Simulation summary

When BaAgAsS3 (11-1) in C2/m, #12 (half a layer of S termination above As, from the bulk band edges) is calculated with HSE06, the ionization energy is 6.26 eV.